La8Sn5P (I-4), Pb at the Sn position (Pb(Sn)) (site 1 of 2), 1/10 substitution
functional: r²SCAN
near-Fermi-level density of states (DOS, window half-width ≈ 0.4 eV): 0.660 states/eV per atom